DFT results

NbAu8 intermetallic [I4/mmm] was studied in r²SCAN, where its E_form equals 0.03 eV per atom.

Within r²SCAN+rVV10, the strontium magnesium arsenide Sr2Mg2As3 [C2/m] is found to have an E_form of -1.17 eV per atom.

YSc2Mg2 [Cmcm] was studied in r²SCAN, where its E_form equals -0.03 eV per atom.

Within r²SCAN, Ta4Pt5Sn5 intermetallic [I-4] is found to have an E_form of -0.57 eV per atom.